DFT results

compound & symmetry & system & observed & method & result \\
\hline
Ga3WMo3Se11 & P321 & - & - & DD-r²SCANH with spin-orbit coupling & offset of the lowest direct gap above the band gap computed with DD-r²SCANH 0.13 eV \\
Ta4WGa3C & P6322 & - & - & DFT-r2SCAN & rigidity modulus 132 GPa; Young's modulus E 331 GPa \\
δ-WN & P-6m2 & - & density 15940 kg/m³ (hexagonal) & DFT-r2SCAN & mass density 16.13 g/cm3; decomposition energy ΔE_d (compound minus competing phases) 326 meV atom⁻¹; atomisation energy per atom 6.53 eV per atom; N(E_F) 0.49 per eV per atom \\
Sr16NiGa4Si27 & P-6m2 & - & - & r²SCAN+rVV10 & net magnetization 0.00 μ_B/atom \\
Sr3SnI2 & C2/m & temperature: 900, bands: hse06, carriers: electrons, doping: 19 & - & r²SCAN's bands fitted to HSE06's (with spin-orbit coupling) & E_g used (HSE06+SOC) 0.71 eV \\
RaPtH3 & I4/mmm & - & - & r²SCAN+rVV10 & computed bandgap energy 0.93 eV \\
Tl3InSb2Te2Se4 & P3m1 & - & - & DFT-r2SCAN & net magnetization 0.00 μ_B/atom \\
Ta2Mo2C3 & C2/m & - & - & DFT-r2SCAN & volume 11.9 Å3/atom \\
indium(III) selenide & Cm & - & In2Se3 (phase not stated): smallest direct gap 1.42 eV (direct), band gap 1.3 eV (indirect, bulk) & DFT-HSE06 & computed direct gap E_g^dir 1.47 eV; computed energy gap including spin-orbit interaction 1.17 eV \\
LiSc2F7 & I-4m2 & - & - & DD-RSH-CAM & computed difference between the lowest direct and fundamental band gaps (E_dir − E_g) in DD-RSH-CAM 0.34 eV \\
ordered ZnIn3.75Ga0.25ON4(100) & P1 & - & - & r²SCAN+rVV10 & specific surface energy 1.37 J/m² \\
Na2CaTa2Nb2O8 & Amm2 & - & - & DFT-r2SCAN & ΔE_f -2.65 eV per atom \\
HfGe2N4 & R-3m & wavelength: 355, thickness: 2000, diameter: 50, bias: 3, gap: HSE06, bands: semilocal & - & a photodiode's simulation (drift-diffusion, with HSE06's gap and AMSET on r²SCAN's bands) & photodiode cut-off frequency 8.86 GHz; QE at 355 nm 99 %; efficiency-bandwidth product 8.81 GHz; saturation photocurrent per unit area 1220.6 A/cm² \\
CsBaYWO6 & F-43m & - & - & DFT-HSE06 & computed bandgap energy 3.92 eV \\
AlRhO3(11-20) & R3c & - & - & DFT-r2SCAN & valence band maximum below the vacuum level 5.73 eV \\
ordered Ga0.5Al0.5O & R-3m & - & - & DFT-r2SCAN & bulk modulus B_0 177 GPa \\
InSn2As2 & R-3m & - & - & vdW-DF3-opt2 & volume 25.8 Å3/atom \\
HfTiB4 & P6/mmm & - & - & DFT-r2SCAN & room-temperature resistivity 5.9 μΩ·cm \\
Ca5P8 & C2/m & - & - & DFT-HSE06 & computed direct gap E_g^dir 1.91 eV \\
ordered MgSe0.5S0.5(10-17) & R-3m & - & - & r²SCAN+rVV10 & valence band maximum below the vacuum level 5.01 eV \\
PaNb3O6(3-1-21) & R-3 & - & - & DFT-r2SCAN & specific surface energy 1.11 J/m² \\
titanium dioxide-II & Pbcn & - & TiO2 (P42/mnm): shear modulus 111.5 GPa (polycrystal, 298 K, density 4250 kg/m3, read from graph); TiO2 (phase not stated): Young's modulus 283 GPa (298 K, isotropic average from single-crystal elastic constants) & DFT-r2SCAN & rigidity modulus 94 GPa; Young's modulus E 248 GPa \\
calcium silicon nitride(011) & P212121 & - & - & DFT-r2SCAN & specific surface energy 1.81 J/m² \\
Ni5Ge3 & P63/mcm & - & - & DFT-r2SCAN & volume 12.3 Å3/atom \\
Ba2LaAuO4(O2) & Pmc21 & - & - & DFT-r2SCAN & net magnetization 0.00 μ_B/atom \\
Li2In3Ge3 & P-3m1 & - & - & DFT-PBEsol & ΔE_f -0.15 eV per atom \\
PbBiTe4 & P-3m1 & temperature: 600, bands: hse06, carriers: holes, doping: 19 & - & r²SCAN's bands fitted to HSE06's (with spin-orbit coupling) & E_g used (HSE06+SOC) 0.19 eV \\
MgBe7Te8 & C2 & - & - & r²SCAN+rVV10 & rigidity modulus 36 GPa; Young's modulus E 88 GPa \\
PrNdTe2 & P63mc & - & - & r²SCAN+rVV10 & volume 32.3 Å3/atom \\
barium selenite & Cc & - & - & a fit to the RPA's screening (on r²SCAN's bands) & inverse screening radius 1.36 Å⁻¹ \\
NiCo2Te4 & C2/m & - & - & DFT-r2SCAN & net magnetization 0.00 μ_B/atom \\
Sc3GaO6 & Ia-3 & temperature: 300 & - & Boltzmann equation in PET-MAD, on a structure that the potential relaxed and DFT didn't & direction-averaged lattice thermal conductivity at 300 K from the phonon BTE with a machine-learning interatomic potential 6.14 W/(m·K); BTE-calculated κ_latt in the direction of easiest heat flow at 300 K (ML interatomic potential) 6.14 W/(m·K); Boltzmann-transport lattice thermal conductivity κ_l along the poorest-conducting direction at 300 K from a machine-learned force field 6.14 W/(m·K); κ_L anisotropy (max/min) at 300 K from the phonon BTE with an ML potential 1.00; mean phonon thermal conductivity κ_ph at 300 K for isotopically pure material (Boltzmann transport, machine-learned force field) 6.15 W/(m·K); mean frequency-normalised phonon linewidth at 300 K from MLIP-based Boltzmann transport 2.20 % \\